DFT results

At the rev-vdW-DF2 level, Cu2MoTaTi2 (space group P4mm, #99) (superlattice period 1 + 1) shows an average DOS within approximately ±0.4 eV of the Fermi level of 0.747 states/eV per atom.
According to PBEsol, Ru$_{4}$SiGe (space group Pmc2$_{1}$, orthorhombic) (superlattice with a 1 + 1 repeat) has an atomic volume of 13 A^3/atom.
According to r2SCAN, FeIr4ZnGa2 (space group P4/mmm) has a bulk modulus B$_{0}$ of 250 GPa.
At the PET-OMAD-S (machine-learned potential) level, intermetallic CaCuBi (space group F$\bar{4}$3m, cubic) shows an atomic volume of 24 A^3/atom.
According to r2SCAN, Hf2Au2InGa (space group R3m) (2 + 2 superlattice) has a bulk modulus B$_{0}$ of 132 GPa.
According to MVS, the iridium germanide IrGe (space group Pnma, orthorhombic) (remark: doubtful) has an index of refraction n for 589 nm light of 3.287.
At the TASK level, intermetallic Ta$_{2}$Pd (space group P4/nmm, tetragonal) shows an optical reflectivity at a wavelength of 589 nm of 54.47 %, an index of refraction n for 589 nm light of 3.807, an extinction coefficient k at 589 nm of 3.216, an index of refraction n for 193 nm light of 1.843 and an extinction coefficient k at 193 nm of 2.639.
According to MACE-MPA-0 (machine-learned potential), SrCaNb2O6 (space group P4/mmm) (1 + 1 superlattice) has a VRH shear modulus G of 68.23 GPa, a Hill-averaged Young's modulus of 181.9 GPa, a Poisson's ratio (Hill) of 0.333, a longitudinal acoustic velocity (polycrystalline average) of 7.318 km s⁻¹, a transverse sound velocity v$_{t}$ of the polycrystalline aggregate of 3.662 km s⁻¹ and a Debye characteristic temperature from elastic data of 515.4 K.
At the optB88-vdW level, MAX-phase V$_{2}$CGe (remark: doubtful: it includes the strain energy of another functional's geometry) shows a formation energy from the elements of -0.5 eV per atom.
According to r2SCAN, the manganese cadmium selenide MnCdSe$_{2}$ (space group P$\bar{6}$m2, hexagonal) (superlattice with a 2 + 2 repeat) (remark: not the ground state) has a max. atomic spin moment m$_{s}$ of 4.363 Bohr magnetons.
According to HSE06, BaAu3Ga (space group I4mm) has a computed band-gap energy of 0.0 eV.
According to r2SCAN, intermetallic Ta$_{2}$Co$_{3}$Ru (space group R$\bar{3}$m, rhombohedral) has an average DOS within approximately ±0.4 eV of the Fermi level of 0.986 states/eV per atom, a spin polarization near the Fermi level of -12.96 % and a max. atomic spin moment m$_{s}$ of 1.477 Bohr magnetons.
At the PET-MAD-S 1.6 (machine-learned potential) level, intermetallic AlGa (space group Amm2, orthorhombic) (superlattice with a 1 + 1 repeat) shows an atomic volume of 18 A^3/atom.
According to r2SCAN+SOC, intermetallic AgIn (space group Pnma, orthorhombic) has a computed band-gap energy of 0.0 eV.
According to r2SCAN, intermetallic HfNiCuAl (space group P$\bar{3}$m1, trigonal) has an atomic volume of 15 A^3/atom.
At the OFR2 level, MoAs2 (space group Cmc21) shows an average DOS within approximately ±0.4 eV of the Fermi level of 0.262 states/eV per atom.
At the r2SCAN level, intermetallic MgZr$_{2}$ (space group R$\bar{3}$m, rhombohedral) shows an atomic volume of 24 A^3/atom.
At the r2SCAN level, Hf$_{2}$Pd$_{2}$Ni$_{2}$ZnGa (space group P$\bar{4}$m2, tetragonal) (superlattice with a 2 + 2 repeat) shows a formation energy from the elements of -0.6 eV per atom.
At the r2SCAN level, intermetallic TaMnNi$_{2}$ (space group I4/mmm, tetragonal) shows an atomic volume of 13 A^3/atom.
According to r2SCAN-L, intermetallic Ca$_{2}$Pt$_{2}$Cd (space group Immm, orthorhombic) (remark: doubtful: it includes the strain energy of another functional's geometry) has a formation energy from the elements of -0.9 eV per atom.
According to PBEsol, Ti$_{2}$SiGe (space group Pmc2$_{1}$, orthorhombic) (superlattice with a 1 + 1 repeat) has an average DOS within approximately ±0.4 eV of the Fermi level of 0.407 states/eV per atom.
According to PET-OMat-S (machine-learned potential), the titanium niobium platinum silicide TiNbPt$_{2}$Si$_{2}$ (space group Pmc2$_{1}$, orthorhombic) (superlattice with a 1 + 1 repeat) has an atomic volume of 15 A^3/atom.
According to LDA, Zr3Ti3Sn2 (space group P-6m2) (1 + 1 superlattice) has an average DOS within approximately ±0.4 eV of the Fermi level of 1.202 states/eV per atom.
According to RPA@r2SCAN, WBC (space group P2/m, monoclinic) (superlattice with a 1 + 1 repeat) has a formation energy from the elements of 0.1 eV per atom.